First-principles data

r2SCAN+rVV10 gives silicon(111) with a sodium oxide (111) overlayer a shortest distance across the interface of 3.25 Å.
r2SCAN+rVV10 with HSE06 band edges predicts that magnesium(0001)/Ca2PI(0001) (remark: this method failed a lab check: a barrier's change between two metals on one substrate) has a Schottky barrier Φn of 0.409 eV and a Schottky barrier Φp of 1.92 eV.